## cubic GaP
GGA-PBE results
hole mass (harmonic mean over directions): 0.198 m_e
experiment: hole mass 0.6 m_e (cubic)

## WMoSi₄ (Cmme, orthorhombic)
WC results
density of states within about 0.4 eV of the Fermi level: 0.118 states/eV per atom